Calculated properties

formula  symmetry  case  method  remark  length of the most stretched Ru–Si bond at 10% tensile strain [Å]  length of the most stretched Ru–Si bond at 11.2% tensile strain [Å]  length of the most stretched Ru–Si bond at 12.5% tensile strain [Å]  length of the most stretched Ru–Si bond at 15% tensile strain [Å]
Ru  P63/mmc  ordered alloy with Si on 1 of 16 Ru sites, neutral Ru15Si cell of symmetry P-6m2, in tension along [0001], other stresses relaxed  r2SCAN meta-GGA  run without spin, though a magnetic state lies lower at the highest stress  2.876  2.917  2.970  3.058